formula	case	functional	remark	result
hydroxylated hexagonal La2O3(0001) with a surface OH concentration of 10.0 × 10¹⁴ cm⁻²	Ti atom (in Cl3Ti; bonded to 3 Cl, and to 3 O of the surface) of the adsorbed product of the step O-H* + TiCl4 → O-TiCl3* + HCl, coverage 0.83 per nm²	r2SCAN ΔSCF on r2SCAN+rVV10 geometries	not checked against measurements; one of several forms of this termination; the surface is metastable, as it has a lower form; the product may have lower forms; less sure for a transition metal in a compound	initial-state Ti 2p3/2 chemical shift referenced to Ti bonded to 4 Cl atoms in the free TiCl4 molecule -2.27 eV
hydroxylated anatase TiO2(001) at a terminal OH coverage of 4.7 nm⁻²	surface Ti atom (bonded to 5 O, and to N of the adsorbate; 1.5 Å below the adsorbate-free surface's top heavy atom; one of 2 alike) beside intact adsorbed Hf(NMe2)4, coverage 0.78 per nm²	r2SCAN ΔSCF on r2SCAN+rVV10 geometries	its lab check passed, but had no case like this; the real surface's full reconstruction is left out; at best metastable, as a reacted form is lower; less sure for a transition metal in a compound	initial-state contribution to the Ti 2p3/2 core-level shift relative to the substrate peak -0.24 eV
adsorbate-free wurtzite-type ZnO(10-10)	Ti atom (in Cl2Ti; bonded to 2 Cl, and to 4 O of the surface) of the adsorbed product of the step TiCl3* → TiCl2* + Cl* (earlier: TiCl4 dissociates at its bond to Cl), coverage 0.75 per nm²	r2SCAN ΔSCF on r2SCAN+rVV10 geometries	not checked against measurements; the product may have lower forms; less sure for a transition metal in a compound	initial-state Ti 2p3/2 chemical shift referenced to Ti bonded to 4 Cl atoms in the free TiCl4 molecule -0.59 eV